HISS gives an O vacancy near the interface of nitrided SiO2 on 4H-SiC(11-20) (5.3 Å into the amorphous SiO2 from interface 1, at a site bonded to 2 Si) (remark: one site in one model; one charge is only metastable; the same calculation in HSE06 missed its lab check) a +2/0 CTL referenced to the 4H-SiC VBM of -0.12 eV and a +1/0 CTL referenced to the 4H-SiC VBM of -0.55 eV. HSE06 gives interstitial C near the interface of Al2O3 on 4H-SiC(0001) (3.1 Å into the amorphous Al2O3 from interface 1, the Si face, (0001), of 4H-SiC against Al2O3, bonded to 1 Al + 2 O at charge +2, bonded to 4 Al at charge -4) (remark: one site in one model; a metastable level; includes a wider rearrangement of the stack; its depth differs with its charge; this method missed its lab check) a -1/-2 CTL referenced to the 4H-SiC VBM of 2.02 eV, a (-1/-2) level below E$_C$ of 4H-SiC of 1.12 eV, a -1/-2 CTL referenced to the VBM of amorphous Al$_2$O$_3$ of 3.92 eV and a (-1/-2) charge transition level below the CBM of amorphous Al$_2$O$_3$ of 1.52 eV.